Simulation summary

| Formula | Symmetry | System | Functional | Energy relative to the unstrained cell [meV/atom] | Uniaxial stress, positive in tension [GPa] |
|---|---|---|---|---|---|
| ZnGeN2 | P21/c | +2% uniaxial strain along [100], other dimensions held | LDA | 3.669 | 5.049 |